r2SCAN ΔSCF on r2SCAN+rVV10 geometries run on a-Si₃N₄ surface at coverages of 4.3 nm⁻² for NH₂ and 4.3 nm⁻² for NH, I atom (in HfI3; bonded to Hf; one of 3 alike) of reacted HfI4 (split into HfI3 (on N) and I (on Si)), at a coverage of 0.86/nm² (remark: not checked against measurements; one small patch, and a learned potential made the glass; the surface is metastable, as it has a lower form; other products may be lower) finished: core-level I 3d5/2 binding-energy shift (relative to I bonded to Hf in gaseous HfI4) = -3.87 eV, initial-state part of the I 3d5/2 shift (relative to I bonded to Hf in gaseous HfI4) = -2.89 eV, final-state (screening) part of the I 3d5/2 shift (relative to I bonded to Hf in gaseous HfI4) = -0.98 eV
PBE0-D3(BJ)/SMD//B3LYP-D4 with no outer waters and a literature proton hydration energy run on addition of H₂O to [VO₂Cl₂]⁻ with loss of H⁺ to form [VO₂Cl₂(OH)]²⁻ in aqueous media (remark: the same calculation in ωB97M-V/SMD missed its lab check; the method's mean absolute error on like measurements is 4.1 log units) finished: pKa at 25 °C = 14.3
r2SCAN+rVV10 on rescaled r2SCAN geometries run on Ni₂Si (Pnma, no. 62), diffusion of interstitial O (remark: not checked against measurements) finished: migration barrier for diffusion in three dimensions (without zero-point energy) = 1.37 eV, migration barrier for diffusion in three dimensions (with zero-point energy from r2SCAN) = 1.37 eV
r2SCAN with HSE06 band edges run on rutile SnO₂ (P4₂/mnm, no. 136), C dopant on an O site, μi = μi(pure element) for every species (remark: an unsure finite-size correction; not checked against measurements) finished: formation energy with Fermi level in mid gap = 4.37 eV, most stable charge with Fermi level in mid gap = 4 e
optB88-vdW//rev-vdW-DF2 run on Al/Ni-terminated NiAl(110) with adsorbed Al(CH₃)₃ (remark: the same calculation in rev-vdW-DF2 missed its lab check on binding energies) finished: harmonic free energy of adsorption at 10 Pa (200 °C) = 0.42 eV, harmonic free energy of adsorption at 10 Pa (300 °C) = 0.69 eV, harmonic free energy of adsorption at 10 Pa (400 °C) = 0.95 eV
HISS + transition-state theory with a kT/h prefactor run on O vacancy near the interface of a-Al₂O₃ on In₂O₃(001) in the bixbyite (Ia-3) structure, 4.7 Å into the bixbyite In2O3 from interface 1, total charge +1, reaction: H in the O vacancy → the vacancy + H on a nearby anion (remark: one path at one site in one model; not checked against measurements) finished: log10 of the zero-point-corrected forward rate per second (at 125 °C) = -10.3, log10 of the zero-point-corrected forward rate per second (at 400 °C) = -0.6, log10 of the zero-point-corrected reverse rate per second (at 125 °C) = 3.7, log10 of the zero-point-corrected reverse rate per second (at 400 °C) = 7.7
ωB97M-V//ωB97X-D3(BJ) run on NO elimination from gaseous Mo(CO)(NO)⁺ yielding Mo(CO)⁺ (remark: not checked against measurements; unsure, as CCSD(T) disagrees; spin-contaminated) finished: dissociation energy at 0 K = 1.79 eV
optB88-vdW//rev-vdW-DF2 run on elementary step Ru(CO)₄* + * → Ru(CO)₃* + CO* on Ru(0001) (remark: this method puts whole depositions too far uphill) finished: reaction energy (each species adsorbed separately) = -0.59 eV
ωB97M-V/SMD//B3LYP-D4 run on aqueous-phase scission of the gallium–arsenic bond in GaCl₂(H₂O)-AsH₂ (a molecular model for GaAs) by H₃PO₄, 3 additional explicit waters, etchant concentration 1 mol/L, via initial coordination of the entering group to the metal (remark: this method missed its lab check; includes the metal's uptake of water; the metal may hold too few waters) finished: Gibbs energy of the product complex relative to the separated reactants (25 °C) = -10.1 kJ/mol
r2SCAN+rVV10 run on amorphous HfO₂ with 6.7 OH/nm², reaction O-H* + HfCp(NMe2)3 → O-Hf(C5H5)(NMe2)2* + HNMe2 (HfCp(NMe2)3 = (cyclopentadienyl)tris(dimethylamido)hafnium), in-plane cell area 1.19 nm² (remark: this method missed its lab check on barriers; a lower path may exist; includes a rearrangement of the surface; one patch of a glass that a learned potential made) finished: activation barrier (from the adsorbed state) = 0.02 eV
ωB97X-D3(BJ) run on gaseous NbBr3⁺, doublet, cation of: niobium tribromide finished: Nb-Br distance (center to ligand) = 2.330 Å, Br-Nb-Br angle = 118 degrees
rev-vdW-DF2 run on NMe3 adsorbed on TiN(111), with a full layer of O in the places of the next N, and H on one O in three, coverage 1.08 per nm², intact (remark: an idealized termination) finished: shortest bond from adsorbate N to surface H = 1.17 Å
DD-RSH-CAM + a hydrogenic model with r2SCAN's band mass run on ordered Mg₀.₅Zn₀.₅O (Pmc2₁, no. 26), Sc dopant on a Mg site, ordered alloy (remark: less sure for a partly filled d or f shell; the host's gap may be too wide; this method missed its lab check) finished: transition level above valence band (+1/0) = 5.65 eV, transition level below conduction band (+1/0) = 0.08 eV
ωB97M-V/SMD//B3LYP-D4 with 12 explicit outer waters run on aqueous complexation of [MoO₂(OH)₂(H₂O)] by H₄SiO₄ to produce [MoO₂(H₃SiO₄)(OH)(H₂O)₂], ligand, in any protonation state: silicate (remark: not checked against measurements, and ωB97M-V/SMD's mean absolute error on binding constants is 1.8 log units) finished: log10 of the equilibrium constant at 25 °C = 4.0, standard Gibbs energy of reaction at 25 °C = -22.6 kJ/mol
r2SCAN meta-GGA run on indium gallium oxide (amorphous, 1 In per 1 Ga), Ga atom (bonded to 5 O; to 4 O without the defect; 3.70 Å from the defect) at an O vacancy (charge +2; the missing O was bonded to 2 In and 1 Ga; nearest metals In at 2.1 Å, In at 2.4 Å, Ga at 2.6 Å, Ga at 3.6 Å and In at 3.7 Å) (remark: such values missed their lab check; a learned potential made the glass; includes a lasting rearrangement of the glass) finished: quadrupole coupling C_Q of ⁷¹Ga = 20.0 MHz, field-gradient asymmetry η = 0.49
r2SCAN on r2SCAN+rVV10 geometries run on pristine W(110), C atom (in C8H22MoN4; bonded to 2 H and N, and to W of the surface) of reacted Mo(NMe2)4 (split into C8H22MoN4 (on W) and 2 × H (on W)), at a coverage of 0.88/nm² (remark: other products may be lower) finished: Bader charge of C (ground state) = -0.01 e, Bader charge of C (with the core hole, counting its charge) = -0.83 e, adsorbate's gain of Bader electrons with the core hole (which overstates the charge transfer) = 0.81
CCSD(T)//ωB97X-D3(BJ) run on gas-phase dissociative electron attachment e⁻ + HfCp → Hf + Cp⁻ (remark: not checked against measurements; spin-contaminated; an atom's spin-orbit lowering may be too small) finished: thermochemical threshold energy at 0 K = 2.56 eV
r2SCAN+rVV10 run on H-covered 4H-SiC(0001) with bilayer steps, apart from the reacting sites, reaction SiF4(g) → SiF3* + F* (dissociative adsorption) at two neighbouring atoms of a step's edge (bare C and bare C), in-plane supercell area 2.62 nm² (remark: not checked against measurements) finished: adsorption energy before reaction (negative if bound) = -0.24 eV, reaction energy (from the separated reactants to the product) = -0.78 eV
ωB97X-D3(BJ) run on gaseous VF5, name: vanadium pentafluoride finished: Hirshfeld charge on the V atom = 0.77 e, least positive Hirshfeld charge on one F atom = -0.18 e, most positive Hirshfeld charge on one F atom = -0.13 e
r2SCAN+rVV10 run on polar orthorhombic (Pca2_1) Hf₀.₅Zr₀.₅O₂, Al on 6.25% of cation sites, Sc on 6.25% of cation sites, compensating O vacancies on 3.12% of O sites, cell relaxed to zero stress, single Hf₁₄Zr₁₄Al₂Sc₂O₆₂ SQS, all units switched together via the tetragonal structure (remark: a more distorted form of the stress-free polar phase is lower) finished: mean travel of the anions relative to the cations = 0.473 Å, effective charge of an anion over its travel = -1.96 e
HSE06 hybrid DFT run on GaAs, P dopant on a Ga site finished: highest stable charge = 2 e, lowest stable charge = 0.00 e
DD-RSH-CAM run on GaSb, P dopant on a Ga site finished: distance from the P atom to its nearest neighbour, Sb (charge +2) = 2.61 Å, displacement of the P atom from the lattice site (charge +2) = 0.02 Å, distance from the P atom to its nearest neighbour, Sb (charge +1) = 2.61 Å, displacement of the P atom from the lattice site (charge +1) = 0.05 Å
rev-vdW-DF2//r2SCAN+rVV10 run on clean monoclinic ZrO₂(1̄11) surface, etch step *ZrBr + HBr(g) → *ZrBr-Br + H (on 1 O) (HBr splitting its H-Br bond; once the site has reacted with 1 HBr), 1.33 nm² slab cell (remark: not checked against measurements; a barrierless path may exist; a higher saddle may lie on the way; the saddle covers only a later part of the step) finished: activation barrier (from an intermediate) = 0.34 eV, transition-state energy (relative to the separated reactants) = -0.37 eV
r2SCAN+rVV10 run on carbon-doped tetragonal-phase ZrO₂ (P42/nmc), doping level 3.12% of cation sites, fully relaxed, single Zr₃₁CO₆₄ SQS (remark: this method missed its lab check) finished: energy relative to the polar Pca21 phase = 22.4 meV per formula unit